Simulation summary

scalar-relativistic LDA gives an isolated pair of neutral Mn and Te atoms (lowest electronic state found, relative to the separate atoms) (remark: not checked against measurements) an interaction energy (1.3 Å apart) of 43.18 eV, an interaction energy (1.4 Å apart) of 27.35 eV, an interaction energy (1.5 Å apart) of 16.66 eV, an interaction energy (1.6 Å apart) of 9.421 eV, an interaction energy (1.8 Å apart) of 1.202 eV and an interaction energy (2 Å apart) of -2.266 eV.
scalar-relativistic r2SCAN gives a pair of neutral Ar and La atoms in vacuum (lowest-energy state found, zero impact parameter, as a function of c.m. collision energy) (remark: not checked against measurements; r2SCAN's free La atom has a configuration that isn't the lowest in CCSD(T)) a distance of closest approach (at 1 eV) of 2.467 Å, a distance of closest approach (at 3 eV) of 2.177 Å, a distance of closest approach (at 10 eV) of 1.822 Å, a distance of closest approach (at 30 eV) of 1.495 Å and a distance of closest approach (at 100 eV) of 1.154 Å.
scalar-relativistic CCSD(T) gives an isolated pair of neutral Sn and Bi atoms (lowest electronic state found, relative to the separate atoms) (remark: not checked against measurements) an interaction energy (0.9 Å apart) of 581.8 eV, an interaction energy (1 Å apart) of 369.5 eV and an interaction energy (1.1 Å apart) of 235.7 eV.
RPBE + transition-state theory with r2SCAN vibrations gives Mo on Si's site paired with one Si vacancy in Mo3Si [Pm-3n] (remark: the same calculation in r2SCAN missed its lab check on diffusion in compounds) a log10 of the defect's own diffusion coefficient in cm²/s at 300 °C of -31.8.
transition-state theory on optB88-vdW//r2SCAN+rVV10 gives the reaction [C2H2O2]H* + RuO4 → [C2H2O2]ORuO2(OH)* at a full inhibitor layer of acetic acid (bound by AcOH + OH* → C2H3O2* + H2O; 3.4 per nm²), less one molecule per cell, on amorphous SiO₂ with 4.1 OH per 100 Å² of surface (1.45 nm² supercell, gas pressure 10 Pa) (remark: not checked against measurements; one patch of a glass that a learned potential made; the slab has a lower form; with estimated vibrations) a log10 of the net rate per site in s⁻¹, ignoring competing reactions (150 °C) of -9.1, a log10 of the net rate per site in s⁻¹, ignoring competing reactions (250 °C) of -7.5 and a log10 of the net rate per site in s⁻¹, ignoring competing reactions (350 °C) of -6.3.
scalar-relativistic r2SCAN gives an isolated pair of neutral Te and Re atoms (lowest electronic state found, the interaction energy over the bare nuclei's repulsion) (remark: not checked against measurements) a screening function (0.4 Å apart) of 0.0601, a screening function (0.45 Å apart) of 0.0468, a screening function (0.5 Å apart) of 0.0372, a screening function (0.6 Å apart) of 0.0246, a screening function (0.7 Å apart) of 0.0164 and a screening function (0.8 Å apart) of 0.0111.
r2SCAN+rVV10 gives the reaction Si-H + H2O → Si-OH + H2 of one molecule with one Si-H bond in hydrogenated amorphous silicon carbonitride (SiCN:H) with 39% H (modelled as Si36N22C28H54) (at one 1.5 Å bond picked as typical, with the attacked Si bonded to 1 H, 1 N and 2 C, and the leaving H to 1 Si) (remark: not checked against measurements; the glass is a bond-switching model) an energy of the molecule beside the bond before it reacts (relative to the free gas and the empty glass) of -0.47 eV.
DFT (r2SCAN) predicts that an O atom (bonded to 1 In, 1 Ga and 1 Zn at 1.81 to 2.13 Å) in amorphous In-Ga-Zn oxide (In:Ga:Zn = 1:1:2) (defect-free, quenched sample 2) (remark: such values missed their lab check; a learned potential made the glass) has a quadrupole coupling C_Q of ¹⁷O of 4.06 MHz and a field-gradient asymmetry η of 0.65.
DFT (PBEsol) predicts that the band of the N-C stretch of C bonded to two C and N (mixed with the skeletal bend at C bonded to two C and N; C-C stretch of CH bonded to two C; one mode per cell) at the reacting site after the step aniline → NHPh* + H* (aniline dissociates at a bond to H) on clean (111) surface of copper (simulation cell of 0.9 nm²) (remark: such values missed their lab check in r2SCAN+rVV10; the product may have lower forms) has a harmonic wavenumber of 1224 cm-1.
PBE0-D3(BJ)//ωB97X-D3(BJ) predicts that the gas-phase dissociative electron attachment e⁻ + HNO → NO + H⁻ (remark: not checked against measurements) has a thermochemical threshold energy at 0 K of 1.29 eV.
r2SCAN+rVV10 predicts that Y-doped wurtzite Al₀.₆₇Sc₀.₃₃N with Y on 12.5% of cation sites (zero stress, one Al₂₆Sc₁₆Y₆N₄₈ SQS supercell, coherent switching path through the planar layered-hexagonal structure) (remark: this method missed its lab check; real films switch at far lower fields) has an intrinsic coercive field from the path's steepest slope (forward) of 12.5 MV/cm and an intrinsic coercive field from the path's steepest slope (backward) of 12.0 MV/cm.
binary-encounter-Bethe (BEB) theory on Hartree-Fock orbitals with an ωB97M-V threshold gives gaseous Mo(C6H6)(CO)3 (name: (benzene)tricarbonylmolybdenum) (remark: not checked against measurements; Hartree-Fock's electronic state may differ from DFT's) a total electron-impact ionization cross section at 50 eV of 23.5 Å², a total electron-impact ionization cross section at 70 eV of 25.4 Å², a total electron-impact ionization cross section at 100 eV of 25.2 Å², a total electron-impact ionization cross section at 200 eV of 20.6 Å², a total electron-impact ionization cross section at 500 eV of 12.4 Å² and a total electron-impact ionization cross section at 1000 eV of 7.60 Å².
hybrid DFT (HSE06) gives an O vacancy holding one H in amorphous InGaZnO4 (mean over 7 sites with 1 In + 1 Ga + 1 Zn around the site, Fermi level at the conduction band minimum, against ½O2 and ½H2) (remark: a learned potential made the glass; not checked against measurements) a formation energy (charge +1) of 3.19 eV.
PBEsol on rescaled r2SCAN geometries gives a free-standing 1.17 nm thick (010) film of Ni1 Si1 [Pnma] (thickness: 7 atomic layers, top-side adsorbate: ordered F at 3.5 atoms/nm², temperature: 300 K, transport direction: [100]) (remark: not checked against measurements) a ballistic conductance per width of 7.87 G₀/nm, a ballistic conductance per cross-sectional area of 0.523 ×10¹⁵ S/m², a ratio to the bulk's ballistic conductance per area of 0.800, a ratio to the bulk's conductivity (at the same constant relaxation time) of 0.535 and a ratio to the clean film's ballistic conductance (along the same crystal direction) of 0.872.
scalar-relativistic r2SCAN predicts that a pair of neutral Si and Sc atoms in vacuum (best candidate found for the electronic ground state) has an energy of the next electron configuration found above the lowest (1.3 Å apart) of 0.73 eV, an energy of the next electron configuration found above the lowest (1.4 Å apart) of 0.95 eV, an energy of the next electron configuration found above the lowest (1.8 Å apart) of 0.84 eV, an energy of the next electron configuration found above the lowest (2 Å apart) of 0.36 eV and an energy of the next electron configuration found above the lowest (2.2 Å apart) of 0.14 eV.
r2SCAN-D4//ωB97X-D3(BJ) predicts that the gas-phase dissociative ionization e⁻ + BMe2(OSiMe3) → BMe(OSiMe3) + CH3⁺ + 2 e⁻ (remark: not checked against measurements) has a thermochemical threshold energy at 0 K of 14.13 eV.
scalar-relativistic Hartree-Fock gives an isolated pair of neutral Se and W atoms (lowest electronic state found, spin-unrestricted) (remark: unlike r2SCAN's) a net number of unpaired spins (1.8 Å apart) of 4 and a net number of unpaired spins (2 Å apart) of 4.
RPBE//r2SCAN+rVV10 gives the removal of one surface atom as H2O(g) on (001) surface of hydroxylated monoclinic HfO₂, 7.6 bridging OH groups per nm², following adsorption of 5.7 HF per nm² (cell area 1.05 nm²) (remark: not checked against measurements; a rebuilt layer, which a real surface needn't reach; an upper bound) a removal energy (at the easiest site found, with any ligands taken from the surface) of 0.08 eV.
r2SCAN-D4//ωB97X-D3(BJ) predicts that the RuO₃ + O⁻ channel of DEA to gaseous RuO₄ (remark: not checked against measurements) has a thermochemical threshold energy at 0 K of 3.09 eV.
HSE06 + Boltzmann transport with a constant mean free path gives filled skutterudite LaOs4P12 [Im-3] (r2SCAN structure) (remark: the same calculation in r2SCAN missed its lab check) an ordinary weak-field Hall coefficient at 295 K (negative if electron-like) of 8.67 ×10⁻¹⁰ m³/C.
r2SCAN+rVV10 predicts that one He atom in amorphous SiOCN with 11% H (modelled as Si40O40N18C10H14) (at one cell's lowest site, centred 2.85 Å from the nearest atom of the undisturbed glass, closest contact He to H 2.84 Å) (remark: not checked against measurements; the glass is a bond-switching model) has a solution energy (from the free gas, negative if bound) of -0.04 eV and a zero-point correction to the solution energy of 0.01 eV.
DD-RSH-CAM gives a magnesium interstitial defect in cristobalite-like GeSe₂ [I-42d] (remark: a further charge may be stable; a lower state may be missing; this method missed its lab check) a highest stable charge of 2 e and a lowest stable charge of 0.00 e.
transition-state theory on rev-vdW-DF2//r2SCAN+rVV10 (no better than guessing on published processes) predicts that the initial uptake of tetrakis(dimethylamido)zirconium with no inhibitor on Cu2O(100) with 5.6 bridging OH per nm² (a model of copper's native oxide) versus amorphous SiO2 with 4.1 OH per nm² (precursor at 10 Pa) (remark: this method missed its lab check on sticking probabilities; first steps on ideal surfaces, not a film's selectivity; one patch of a glass that a learned potential made; the slab has a lower form; this approach missed its lab check on selectivity; uptake on SiO2 may be too high; uptake on oxidised Cu may be too high) has a log10 of the uptake rate on oxidised Cu over that on SiO2 (150 °C) of 0.0, a log10 of the uptake rate on oxidised Cu over that on SiO2 (250 °C) of 0.0 and a log10 of the uptake rate on oxidised Cu over that on SiO2 (350 °C) of 0.0.
HSE06 on r2SCAN geometries gives an O atom (neighbours In at 2.11 Å (which has 6 O), In at 2.23 Å (5 O), In at 2.26 Å (6 O), In at 2.48 Å (6 O); 2.39 Å from the defect) at interstitial H (charge 0; as H on metal; nearest metals In at 2.2 Å, In at 2.6 Å, Ga at 2.6 Å, In at 2.7 Å and In at 3.0 Å) in a-InGaZnO (In:Ga:Zn = 4:1:1) (remark: a learned potential made the glass; the structure isn't a minimum in HSE06; this form is never the stable one in HSE06) an isotropic ¹⁷O hyperfine coupling of -22.2 MHz, a principal ¹⁷O hyperfine value (smallest in size) of 1.8 MHz, a principal ¹⁷O hyperfine value (middle in size) of 2.4 MHz and a principal ¹⁷O hyperfine value (largest in size) of -70.7 MHz.